First-principles data

1. tetragonal La2Ag3InAl4 in P-4m2, Cd_Ag defect (5-fold site), 1/12 substitution: PBEsol ΔE_sub 0.24 eV
2. Ga3NP2 in Imm2: HSEsol calculated lowest direct band-gap energy E_dir 1.073 eV
3. hexagonal Be2Ru(10-10) in P6_3/mmc, 11.2 Å thick film: HSE06 calculated bandgap 0.00 eV; vs measured: bulk Be2Ru (phase not stated): band gap = 0 eV (a metal, no gap)
4. rhombohedral Nb3N2(10-11) in R-3c, 6.5 Å thick film: HSE06 (remark: doubtful: it includes the strain energy of another functional's geometry) surface energy σ 2.55 J/m^2